Mg₃MoO₆ [R3, rhombohedral] / r2SCAN meta-GGA / magnetic moment per atom 0.00 Bohr magnetons per atom
film of cubic Li₂S(111) on cubic Ge(111) / r2SCAN+rVV10 / work of separation per unit area 0.531 J/m² / minimum interfacial distance 2.99 angstrom / interface dipole barrier -1.05 eV